When a Cl atom (in AlCl2; bonded to Al; one of 2 alike) of the adsorbed product of the step AlCl3 → AlCl2* + Cl* on bare Ge(100), with buckled dimers (p(2×2)) (coverage 0.78 per nm²) is calculated with r²SCAN+rVV10 (remark: the product may have lower forms), the bond length Cl-Al is 2.10 Å and the height above the adsorbate-free surface's top heavy atom is 3.3 Å.